r²SCAN run on (213)-oriented Zn₃P₂S₈ surface (space group I4̄m2) finished: surface energy = 0.19 J/m2